First-principles data

ceria (CeO2) (Fm-3m), interstitial B atom
functional: HSE06
shortest B–O bond length, q = +3: 1.36 Å
shortest B–O bond length, q = +2: 1.36 Å
shortest B–O bond length, q = +1: 1.35 Å

orthorhombic SrBi2Ta2O9 (Cmc2_1), B dopant on an O site, on the 8b site with 1 Ta neighbours at a mean 1.89 Å
functional: r²SCAN
shortest B–O bond length, q = +5: 1.35 Å
off-center distance of the B dopant, charge state +5: 1.83 Å
shortest B–Ta bond length, q = -3: 2.13 Å
off-center distance of the B dopant, charge state -3: 0.61 Å

rhombohedral LaAlO3 (R-3c), B on O's site
functional: r²SCAN
shortest B–O bond length, q = +5: 1.36 Å
off-center distance of the B dopant, charge state +5: 2.58 Å
shortest B–O bond length, q = +3: 1.41 Å
off-center distance of the B dopant, charge state +3: 0.89 Å
shortest B–O bond length, q = +2: 1.49 Å
off-center distance of the B dopant, charge state +2: 0.87 Å